Simulation summary

formula	space group	system	method	result
CrHf2Ni	No. 123	on the lattice of Hf2CrPt	PBEsol+DMFT	largest lasting magnetic moment of any d shell in the paramagnetic regime 1.399 μ_B; largest instantaneous d-electron local moment 2.381 μ_B; quasiparticle mass renormalization 1.847
CoOPSi	No. 26	-	PBEsol+DMFT	largest lasting magnetic moment of any d shell in the paramagnetic regime 1.494 μ_B; largest instantaneous d-electron local moment 1.754 μ_B